yttrium arsenide in Fm-3m, no. 225 (with the lattice vectors of YSb) was studied in PBEsol, where its calculated E_gap equals 0.00 eV. Within r2SCAN, a freestanding sheet of In3Se2S (ε_biax = +1% in plane) is found to have a calculated E_gap of 1.84 eV.